First-principles data

crystal, space group, system, theory, "shortest W–N bond length, q = -2 [angstrom]"
Al7ScN8, "Cm, No. 8", "interstitial tungsten atom (W_i), ordered phase of the alloy", HSE06, 2.10